Simulation summary

At the PBEsol level, a neutral missing gallium atom in ScInGa2N4 (#12) (relative to the pure elements, supercell of 32 atoms) (remark: doubtful) shows a formation energy E_f of 5.30 eV.
According to LDA, Ga5AlN5As (P3) has a median of the optical transition energies of 5.920 eV.
According to LDA, tin substituting for gallium (site 2 of 3) in InGa5Sb6 (#3) (substitution level 1/10) has a calculated gap between the highest occupied and lowest unoccupied levels of 0.000 eV.
At the vdW-DF-cx level, iridium substituting for cobalt in FeCoNiAl (#216) (substitution level 1/8) (remark: doubtful: it includes the strain energy of another functional's geometry) shows a ΔE_sub of -0.25 eV.
According to HSEsol, BaCaZnAs2 (110) (#36) (film 8.4 angstroms in thickness) has a calculated minimum direct band gap of 1.725 eV.
According to MACE-MPA-0+D3(BJ) (machine-learned potential), the (001) surface of ZnSi2O5 (Cmcm) (14.6 Å film) has a surface energy σ of 0.83 J/m².
According to PET-OMAD-S (machine-learned potential), aluminum substituting for silicon (site 4 of 5) in Ta3Si5C8 (#6) (substitution level 1/10) has a ΔE_sub of -0.61 eV.
At the LDA level, a neutral missing oxygen atom (1-fold site) in SrHfV2O8 (#164) (calculated in a cell of 36 atoms) shows a total spin magnetic moment of the cell of 2 μ_B and a maximum site-projected spin moment of 1.724 μ_B.
According to PBEsol, ZnNbF6 (R-3) has a bulk modulus B of 18 GPa.
According to rVV10, W2MoS5Te (#156) has a calculated widest DOS gap near the Fermi level EF of 0.282 eV and a calculated gap between the highest occupied and lowest unoccupied levels of 0.282 eV.
At the r²SCAN level, nitrogen substituting for oxygen (6-fold site) in tetragonal strontium titanate (substitution level 1/24) shows a lattice parameter along the a axis of 5.523 Å, a c-axis lattice parameter of 7.859 Å, a ⟨d⟩ from the doped site to its 2 NNs of 1.957 Å and a relative variation of the volume per atom of 0.590 %.
At the MS2 level, HfP2O6Cl2 (#164) (remark: doubtful: the result may have an error that comes from the set-up or the analysis) shows a me* of 1.17 mₑ.
According to MEAM (force field), Pt7Ni4 (P-1) has a bulk modulus B of 248 GPa.
At the PET-OMat-S (machine-learned potential) level, the (101) surface of Ta4IrCo (P4/mcc) (7.8 Å film) shows a surface energy σ of 2.47 J/m².
According to r2SCAN+D3(BJ)-ATM, Ti3Mo5 (010) (#12) (film 11.2 angstroms in thickness) has an electronic density of states near the Fermi level (within about 0.2 eV) of 1.021 states/eV per atom.
At the DD-r2SCANH level, Na2PtTe2 (Cmc21) shows a calculated widest DOS gap near the Fermi level EF of 1.570 eV and a calculated gap between the highest occupied and lowest unoccupied levels of 1.570 eV.
At the LDA level, Cu2Ru3O8 (100) (#12) (film 14.1 angstroms in thickness) shows an electronic density of states near the Fermi level (within about 0.2 eV) of 0.685 states/eV per atom, a spin polarisation of the electronic states near the Fermi level of -23.79 % and a maximum site-projected spin moment of 0.742 μ_B.
According to PET-OMat-S (machine-learned potential), AgBS2 (001) (#4) (film 14.2 angstroms in thickness) has a surface energy σ of 0.21 J/m².
At the r2SCAN+SOC level, phosphorus substituting for selenium in Cu2HfS2Se (#2) (substitution level 1/4) shows a calculated widest DOS gap near the Fermi level EF of 0.586 eV and a calculated gap between the highest occupied and lowest unoccupied levels of 0.000 eV.
According to PBEsol+DMFT, titanium substituting for calcium in Ca2MgAg4Al3 (#115) (Ti doping level: 25%) has a largest persistent d-electron local moment in the paramagnet of 0.546 μ_B and a maximum equal-time d-shell moment of 1.748 μ_B.
At the r²SCAN level, the (001) surface of SrMoF6 (Fm-3m) (13.0 Å film) (remark: doubtful: the run may have ended in a false, metastable or unconverged electronic or spin state) shows a workfunction of 4.98 eV.
At the PBEsol level, Sc6IrAs2 (10-10) (#189) (film 6.3 angstroms in thickness) shows a surface energy σ of 1.13 J/m².
At the LDA level, palladium substituting for silver in CaAg2O4 (#88) (substitution level 1/8) (remark: doubtful: it includes the strain energy of another functional's geometry) shows a ΔE_sub of -0.38 eV.
According to MVS, MnGa3 (#136) has a calculated E_gap of 0.00 eV.